RuCp2 adsorbed on bare θ-TaN(0001), ending in Ta, coverage 1.12 per nm², intact by rev-vdW-DF2 (remark: partly dissociated, with a bond stretched by over 18%; the surface is metastable, as it has a lower form) → minimum Ru-Ta distance between adsorbate Ru and surface Ta 2.61 Å